Computed values

- 6-layer WS$_2$ in the AbA–BcB–CaC–AbA–CaC–AbA stacking order (bottom to top), site letters run upward through the stack, cations lowercase and anions uppercase: LDA (remark: not checked against measurements) van der Waals gap between the facing atomic planes of layers 1 and 2 from the bottom 2.934 Å, van der Waals gap between the facing atomic planes of layers 2 and 3 from the bottom 2.940 Å, van der Waals gap between the facing atomic planes of layers 3 and 4 from the bottom 2.942 Å, van der Waals gap between the facing atomic planes of layers 4 and 5 from the bottom 2.943 Å, van der Waals gap between the facing atomic planes of layers 5 and 6 from the bottom 2.936 Å
- 3-layer stack of α-In2Se3-type Ga2Se3 (fourfold side up) in AcBbA BaCcB CbAaC stacking, site letters run upward through the stack, cations lowercase and anions uppercase: optB86b-vdW (remark: not checked against measurements; rough, as the gap is nearly or fully closed; sensitive to the choice of valence shells) van der Waals gap between the facing atomic planes of layers 1 and 2 from the bottom 3.196 Å, van der Waals gap between the facing atomic planes of layers 2 and 3 from the bottom 3.189 Å
- 5-layer stack of InSe in AbbA BccB AbbA CaaC AbbA stacking, site letters run upward through the stack, cations lowercase and anions uppercase: LDA (remark: not checked against measurements) van der Waals gap between the facing atomic planes of layers 1 and 2 from the bottom 2.869 Å, van der Waals gap between the facing atomic planes of layers 2 and 3 from the bottom 2.870 Å, van der Waals gap between the facing atomic planes of layers 3 and 4 from the bottom 2.872 Å, van der Waals gap between the facing atomic planes of layers 4 and 5 from the bottom 2.871 Å